Simulation summary

Cl<sub>6</sub>Cs<sub>2</sub>LaNa (P4/mmm), 6 GPa
functional: GGA-PBEsol
volume: 27.3 Å³/atom

wurtzite GaAs (P63mc)
functional: PET-OMat-S (machine-learned potential)
elastic constant C44: 31.94 GPa
Poisson's ratio (Hill average): 0.231
Vickers hardness (empirical estimate): 5.720 GPa
longitudinal speed of sound in a polycrystal: 4.635 km/s
transverse speed of sound in a polycrystal: 2.741 km/s
elastic Debye temperature: 314.2 K
experiment: GaAs (F-43m): Poisson's ratio = 0.25, longitudinal speed of sound = 5.24 km/s, transverse speed of sound = 3.35 km/s (single crystal, 300 K, piezoelectrically active shear mode), Debye temperature = 362 K (273.2 K, calorimetric); GaAs (cubic, F-43m): Knoop hardness = 750 kgf/mm² (298 K)